We ran ωB97M-V//ωB97X-D3(BJ) on gaseous RhHCl3F (remark: the singlet is spin-contaminated, so the true gap may be twice this; a species has a lower, rearranged form) and found that its energy of the singlet relative to the triplet is 6.2 kJ/mol.
We ran PBE0-D3(BJ)//ωB97X-D3(BJ) on gaseous Pt(CH3O)F5 (remark: the singlet is spin-contaminated, so the true gap may be twice this; a species has a lower, rearranged form; strong spin-orbit coupling is left out) and found that its energy of the singlet relative to the triplet is 4.8 kJ/mol.
We ran r2SCAN-D4//ωB97X-D3(BJ) on gaseous Mo(OH)3Cl (remark: the singlet is spin-contaminated, so the true gap may be twice this) and found that its energy of the singlet relative to the triplet is 45.2 kJ/mol.